{"compound": "ZnInGaO4", "space_group": "R3m", "system": "Sr on Ga's site, ordered model, charge -1", "method": "r2SCAN meta-GGA", "off-centre shift of strontium relative to the lattice site [angstrom]": 0.07}
{"compound": "HfZrO₄", "space_group": "Pc", "system": "W–Al defect pair (WHf–AlZr), polar orthorhombic phase, Hf and Zr in alternate (001) planes, charge -1, spin 1, about C1 symmetry, nucleus: O with 1 W at 2.10 Å, 2 Zr at 2.15 to 2.27 Å and 1 Hf at 2.25 Å, 2.1 Å from the atom with the most spin", "method": "r2SCAN on HSE06 geometries", "remark": "the sign means little, as η is near 1", "CQ(¹⁷O) [MHz]": 1.45}
{"compound": "alpha-quartz SiO2", "space_group": "P3221", "system": "Tc on Si's site, net spin 3 μB at charge 0 and 4 μB at charge -1", "method": "HISS", "remark": "such barriers missed their lab check, and real ones can be far lower", "nonradiative electron capture barrier in the Marcus approximation, charge state 0 before capture [eV]": 0.49, "nonradiative hole capture barrier in the Marcus approximation, charge state -1 before capture [eV]": 2.05}
{"compound": "the reaction SiH2Cl2* → SiH2Cl* + Cl* on Si-terminated C54-TiSi2(111) precovered with 3.9 (Cp) per nm²", "system": "1.82 nm² cell", "method": "optB88-vdW//rev-vdW-DF2", "remark": "the same calculation in rev-vdW-DF2 missed its lab check on clean surfaces' barriers; the layer has a lower arrangement that the search missed; the barrier may be too high, as the path starts above the reactants' lowest state; only an estimate, as no saddle converged; further bonds break past the saddle", "activation barrier relative to the adsorbed reactant [eV]": 1.15, "apparent activation barrier, referenced to the gas-phase reactant [eV]": 0.67}
{"compound": "polar o-phase (Pca21) ZrO₂ (011) film with 8 layers of metal ions and vacuum on both sides", "system": "polar axis: c, cell area: 38 Å², adsorbed H₂O: 4 per face, H⁺ moved from positive to negative face: 1", "method": "r2SCAN on r2SCAN+rVV10 geometries", "remark": "not checked against measurements; the bare film is only metastable", "energy change per cell on H₂O uptake, relative to the bare film (negative if favourable) [eV]": -10.081}
{"compound": "2H-MoSe₂", "space_group": "P6₃/mmc", "system": "interstitial K (Kᵢ)", "method": "r2SCAN+rVV10 with HSE06 band edges + a hydrogenic model with r2SCAN's band mass", "remark": "a lower state may be missing", "E(0/+) - E_VBM [eV]": 1.34, "E_CBM - E(0/+) [eV]": 0.05}
{"compound": "a-In–Ga–Zn–O with cation ratio In:Ga:Zn = 1:2:1", "system": "Ga atom (neighbours O at 1.95, 1.95, 1.97 and 2.11 Å; H at 1.58 Å; nearest metal Zn at 2.87 Å; 1.58 Å from the defect) at an O vacancy holding two H (charge 0; as two H on metals; the missing O was bonded to 1 In, 1 Ga and 1 Zn; nearest metals Zn at 1.8 Å, Ga at 2.1 Å, In at 2.6 Å, Ga at 3.1 Å and Ga at 3.2 Å)", "method": "LAK on r2SCAN geometries", "remark": "such values missed their lab check; a learned potential made the glass; the sign means little, as η is near 1", "⁷¹Ga quadrupolar coupling constant C_Q [MHz]": 11.5, "electric-field-gradient (EFG) asymmetry η": 0.98}
{"compound": "beta-Ga2O3", "space_group": "C2/m", "system": "Fe on Ga's site next to Mg on Ga's site, charge +1, spin 3/2, on the Ga site with 6 O at a mean 2.00 Å and the Ga site with 6 O at a mean 2.00 Å, about C1 symmetry, nucleus: O with 1 Fe at 1.86 Å and 2 Ga at 1.89 to 1.91 Å, 1.86 Å from the atom with the most spin", "method": "PBEsol on HSE06 geometries", "remark": "the ground state is unsure", "Fermi contact hyperfine coupling a_iso of ¹⁷O [MHz]": -4.35, "anisotropic ¹⁷O hyperfine coupling constant b (A∥ = a + 2b) [MHz]": -5.84, "CQ(¹⁷O) [MHz]": 6.02, "spin-up minus spin-down electron count in the atom's Voronoi cell [electrons]": 0.107}
{"compound": "a free-standing (001) film of 6 cation layers cut from α-PbO2-type (Pbcn) SnO2", "system": "indexed on a 4.7 × 5.7 × 5.2 Å cell, 2×1 cell, with 3 HF taken up on each face per 54 Å² cell", "method": "r2SCAN+rVV10", "remark": "not checked against measurements", "surface formation energy (mean of both faces, relative to the crystal and free HF at 0 K) [J/m^2]": 0.0, "energy relative to bulk rutile (P42/mnm) and isolated HF at 0 K [meV per cation]": 37.0, "E_rel of the parent bulk (ref. bulk rutile, P42/mnm) [meV per cation]": 41.3, "binding energy per adsorbed HF relative to the pristine film (negative for favorable binding) [eV]": -2.150}
{"compound": "wet chemical oxidation of the Cd-Se bond in CdSe (cluster model Cd(OH)(H₂O)₂-SeH) by aqueous Br₂", "system": "stepwise oxidative pathway, 1 M etchant, 3 added explicit waters", "method": "ωB97M-V/SMD//B3LYP-D4", "remark": "this method missed its lab check; the change with temperature is unreliable; rough, as its top isn't a saddle; the metal has fewer neighbors than in many solids, so may react far more easily than its film; the metal may hold too few waters; ωB97M-V's barriers on metals are below measured ones", "Δ‡G at 80 °C (greatest increase from the reactants or any preceding local minimum) [kJ/mol]": 24.2, "decadic logarithm of the Eyring–Polanyi rate per bond in s⁻¹ at 80 °C with etchant at 1 mol dm⁻³": 9.3}
{"compound": "a-In–Ga–Zn–O with cation ratio In:Ga:Zn = 2:1:3", "system": "O atom (bonded to 2 In and 2 Zn; 2.58 Å from the defect) at an O vacancy holding one H (charge -1; as H on metal; the missing O was bonded to 3 In and 1 Zn; nearest metals In at 2.0 Å, In at 2.1 Å, Zn at 2.4 Å, Zn at 3.2 Å and Zn at 3.2 Å)", "method": "r2SCAN meta-GGA", "remark": "not checked against measurements; a learned potential made the glass; it may ionize in a larger cell; metals trap two of the electrons, and in HSE06 such forms are almost never as stable as charge +1; includes a lasting rearrangement of the glass; without the cell's charged background, about 0.2 eV higher per unit of positive charge; with the core hole its sign may differ", "initial-state O 1s core-level shift (CLS) from the mean O binding energy in the defect-free film [eV]": 0.36, "defect-induced initial-state shift in the O 1s binding energy of the same atom [eV]": -0.21}
{"compound": "free-standing graphene with a divacancy and a single C atom", "method": "r2SCAN+rVV10", "remark": "barely checked against measurements; a lower site may be missing", "binding energy at the most stable site (relative to the free atom, positive if bound) [eV]": 8.03, "ΔE_trap at the deepest site (relative to a pristine-sheet adatom, negative if trapped) [eV]": -7.03}
{"compound": "non-crystalline In-Zn oxide of metal composition In:Zn = 1:2", "system": "O atom (bonded to 2 In and 2 Zn; 2.87 Å from the defect) at an O vacancy holding one H (charge +1; as H on metal; the missing O was bonded to 4 Zn; nearest metals Zn at 1.9 Å, Zn at 1.9 Å, Zn at 2.4 Å, Zn at 3.1 Å and Zn at 3.2 Å)", "method": "HSE06 on r2SCAN geometries", "remark": "such values missed their lab check; a learned potential made the glass", "¹⁷O C_Q [MHz]": -2.19}
{"compound": "wurtzite-type Al₀.₆₇Sc₀.₃₃N(0001) capacitor with Ti-terminated TiN(111) electrodes at zero bias", "system": "8 cation planes thick, ordered alloy with zigzag chains of the rarer cation, rock-salt TiN strained to fit the film, abrupt single-domain model, polarized from bottom to top, with one added H atom in the layer of cation plane 2 from the bottom, one per 55 Å², neutral cell", "method": "LDA on r2SCAN+rVV10 geometries", "remark": "not checked against measurements; the electrode is strained by up to 5.6%", "hydrogen insertion energy referenced to H₂ at 0 K, uncorrected [eV]": 1.38}
{"compound": "bulk AlAs (F-43m) in which 1.56% of the arsenic sites are occupied by germanium (impurity density 3.4×10²⁰ cm⁻³)", "system": "neutral dopants arranged periodically, fixed undoped r2SCAN cell, without spin-orbit interaction", "method": "TASK on r2SCAN geometries", "remark": "not checked against measurements; its carriers are neither clearly free nor bound", "normalized valence-band group velocity (to the undoped band), corrected for dopant-superlattice folding, at the one-hole-per-dopant level": 0.79, "spectral weight retained by the unfolded valence band at the level one hole per dopant would reach [%]": 55, "Ge-projected weight of the valence band at the energy reached by one hole per dopant [%]": 19, "share of the band on the replaced atom before doping, valence band, at the level that one hole per dopant would reach [%]": 1.3}
{"compound": "Zn diffusion along the coincidence interface of Cu(111) with C-terminated 3C-SiC(-1-1-1)", "system": "domain-matched at 13:9 surface unit cells, 13.9° twist, SiC carrying strains of -1.4% and -1.4%", "method": "DFT (PBEsol)", "remark": "the same calculation in r2SCAN missed its lab check; an idealized interface", "[1̄01] diffusion activation energy, migration plus any defect formation [eV]": 1.24, "[12̄1] diffusion activation energy, migration plus any defect formation [eV]": 1.24, "activation energy in the easiest direction minus the bulk value [eV]": -0.77, "Qgb,min − Q_bulk + E_seg [eV]": -0.83}
{"compound": "zinc-blende ZnSe", "system": "N–In defect pair (NSe–InZn), charge 0, atom: In with 1 N at 2.12 Å and 3 Se at 2.64 to 2.65 Å, part of the defect", "method": "PBEsol ΔSCF on r2SCAN geometries", "remark": "such values missed their lab check, which had only other elements", "In 3d core-level binding energy shift relative to substitutional In on the Zn site in charge state +1 [eV]": -0.54}
{"compound": "H-Ge(110) surface with each top Ge atom singly terminated", "system": "etch step (*Ge)(*GeH)2Ge• + CF4(g) → (*Ge)(*GeH)2GeF + CF3(g) (the dangling bond taking F from CF4), in-plane cell area of 1.36 nm²", "method": "r2SCAN+rVV10", "Ge-F distance at the transition state (a bond that the reaction forms) [Å]": 2.09, "fluorine–carbon separation in the transition state for the bond that breaks [angstrom]": 1.78, "lower limit of the transition-state imaginary vibrational frequency [cm^-1]": 588}
{"compound": "h-BN", "space_group": "P63/mmc", "system": "C on B's site next to Si on B's site, at the measured lattice, charge +1, spin 1/2, about C1 symmetry, nucleus: B with 3 N at 1.43 to 1.46 Å, 2.64 Å from the atom with the most spin", "method": "HSE06 hybrid DFT", "CQ(¹¹B) [MHz]": 3.67, "EFG asymmetry (Vxx − Vyy)/Vzz": 0.12, "spin-up minus spin-down electron count in the atom's Voronoi cell [electrons]": 0.006, "PAW-sphere p spin population of the atom [electrons]": 0.003}
{"compound": "bare monoclinic HfO2(-111)", "system": "Si atom (in C3H9OSi; bonded to O and 3 C) of reacted SiMe3(OH) (split into C3H9OSi (on Hf) and H (on O)), coverage 0.76 per nm²", "method": "r2SCAN ΔSCF on r2SCAN+rVV10 geometries", "remark": "its lab check passed, but had no case like this; other products may be lower", "Si 2p3/2 core-level binding energy (CLBE, from the surface's pre-adsorption vacuum level, aligned to one measured peak) [eV]": 105.43}
{"compound": "TaIr", "space_group": "Pmma", "method": "TASK", "remark": "not checked against measurements; the lattice has imaginary phonons at 295 K in one or more functionals", "a-axis ρ₀λ figure of merit in the constant-mean-free-path approximation [×10⁻¹⁶ Ω m²]": 12.2, "product of bulk resistivity and electron mean free path for current along b, with constant mean free path [×10⁻¹⁶ Ω m²]": 6.59, "resistivity–mean free path product for transport along c, constant-λ approximation [×10⁻¹⁶ Ω m²]": 9.99, "product of bulk resistivity and electron mean free path, averaged over current directions, with constant mean free path [×10⁻¹⁶ Ω m²]": 8.98}
{"compound": "corundum (Al₂O₃)", "system": "H–Ga defect pair (Hᵢ–Ga_{Al}), charge 0, spin 1/2, about C3 symmetry, nucleus: O with 3 Al at 1.85 to 1.95 Å, 1 Ga at 1.93 Å and 1 H at 2.07 Å, 2.07 Å from the atom with the most spin, mean of 3 alike", "method": "HSE06 hybrid DFT", "remark": "this charge is never the stable one", "principal component of A(¹⁷O) with the smallest absolute value [MHz]": -30.3, "principal component of A(¹⁷O) with the second-largest magnitude [MHz]": -30.3, "largest-magnitude principal value of the ¹⁷O hyperfine tensor [MHz]": -64.5, "core spin-polarisation contribution to A_iso(¹⁷O) [MHz]": 8.64}
{"compound": "gaseous Rh(acac)(cod)", "system": "name: (acetylacetonato)(1,5-cyclooctadiene)rhodium", "method": "G0W0@ωB97X-D3(BJ)//ωB97X-D3(BJ)", "remark": "not checked against measurements", "BE of occupied level 25 (levels counted from the highest, degeneracies grouped) [eV]": 16.2, "BE of occupied level 26 (levels counted from the highest, degeneracies grouped) [eV]": 16.4, "BE of occupied level 27 (levels counted from the highest, degeneracies grouped) [eV]": 17.0, "BE of occupied level 28 (levels counted from the highest, degeneracies grouped) [eV]": 17.3, "BE of occupied level 29 (levels counted from the highest, degeneracies grouped) [eV]": 17.9, "BE of occupied level 30 (levels counted from the highest, degeneracies grouped) [eV]": 19.0}
{"compound": "gaseous BMe(NMe3)", "system": "name: methyl(trimethylamine)boron", "method": "binary-encounter-Bethe (BEB) theory on G0W0 levels//ωB97X-D3(BJ)", "remark": "not checked against measurements", "total electron impact ionisation cross-section at 8 eV [Å²]": 1.18, "total electron impact ionisation cross-section at 10 eV [Å²]": 2.12, "total electron impact ionisation cross-section at 12 eV [Å²]": 2.92, "total electron impact ionisation cross-section at 15 eV [Å²]": 4.41, "total electron impact ionisation cross-section at 20 eV [Å²]": 8.08, "total electron impact ionisation cross-section at 30 eV [Å²]": 13.4}
{"compound": "hydrolytic cleavage of the indium–arsenic bond of the InAs model compound In(OH)₂(H₂O)-AsH₂ by H₃O⁺ in aqueous acid", "system": "explicit solvation by 4 extra waters, 1 molar etchant, hydrolytic mechanism", "method": "PBE0-D3(BJ)/SMD//B3LYP-D4", "remark": "this method missed its lab check; the change with temperature is unreliable; the metal has fewer neighbors than in many solids, so may react far more easily than its film; the metal may hold too few waters; ωB97M-V's barriers on metals are below measured ones", "decadic logarithm of the Eyring–Polanyi rate per bond in s⁻¹ at 80 °C with etchant at 1 mol dm⁻³": 0.3, "decadic logarithm of the Eyring–Polanyi rate per bond in s⁻¹ at 160 °C with etchant at 1 mol dm⁻³": 2.7}
{"compound": "O vacancy near the SiO₂/strained-Si₀.₅Ge₀.₅(001) interface, strain set by Si", "system": "0.9 Å into the Si0.5Ge0.5 from interface 1, total charge 0, reaction: Si-Si + HCl → Si-Cl + H-Si", "method": "HISS", "remark": "one path at one site in one model; not checked against measurements", "forward energy barrier [eV]": 0.74, "barrier height for the reverse reaction [eV]": 2.14, "energy change of the reaction (products minus reactants) [eV]": -1.40}
{"compound": "gas-phase dissociative electron attachment e⁻ + Mg(OH)(acac) → Mg(acac) + OH⁻", "system": "acac: acetylacetonato", "method": "ωB97M-V//ωB97X-D3(BJ)", "remark": "not checked against measurements", "0 K thermochemical threshold energy [eV]": 3.27}
{"compound": "the reaction CH2NH2* → CHNH2* + H* on Al/Ru-terminated RuAl(110)", "method": "r2SCAN+rVV10//rev-vdW-DF2", "remark": "the same calculation in rev-vdW-DF2 missed its lab check; the slab's lower magnetic state isn't used", "activation barrier relative to the adsorbed reactant [eV]": 0.23}
{"compound": "w-AlN", "system": "H–Sc defect pair (Hᵢ–Sc_{Al}), charge 0, spin 1/2, about Cs symmetry, nucleus: N with 4 Al at 1.89 to 1.93 Å and 1 H at 2.09 Å, 2.09 Å from the atom with the most spin, mean of 2 alike", "method": "r2SCAN on HSE06 geometries", "remark": "this charge is never the stable one; in a test radical the isotropic part was over 25% off the all-electron value", "isotropic hyperfine parameter A_iso of ¹⁴N [MHz]": 13.7, "¹⁴N anisotropic hyperfine constant b (A∥ = a + 2b) [MHz]": 3.99}
{"compound": "diffusion of the pair of substitutional Al and a vacancy on Si sites along the (114)[1-10] symmetric tilt grain boundary in C11b MoSi2", "method": "DFT (PBEsol)", "remark": "not checked against measurements", "migration energy barrier in the [11̄0] direction [eV]": 2.21, "migration energy barrier in the [221̄] direction [eV]": 3.45, "lowest-direction migration energy relative to bulk [eV]": 1.59, "migration barrier in the easiest direction minus the bulk's, plus the segregation energy [eV]": -1.00}
{"compound": "NaCl-type Al₀.₆₇Sc₀.₃₃N with zinc substituting for 2.08% of the cations and oxygen for 2.08% of the anions", "system": "unstressed, disorder represented by a single Al₃₁Sc₁₆ZnN₄₇O quasirandom cell", "method": "HSE06 on r2SCAN+rVV10 geometries", "remark": "the same calculation in r2SCAN+rVV10 missed its lab check", "energy relative to the wurtzite phase [meV per formula unit]": 116.4}
{"compound": "cubic Sc2O3", "space_group": "Ia-3", "system": "N on O's site, net spin 1 μB at charge +4 and 2 μB at charge +3, in a metastable form at charge +3", "method": "DD-r2SCAN", "remark": "it has rearranged away from the named sites; one charge is never the lowest (negative U); such values missed their lab check", "PL FWHM (0 K, electron capture, initial charge +4) [eV]": 0.56, "free-to-bound emission linewidth at 0 K (hole capture in charge state +3) [eV]": 0.58}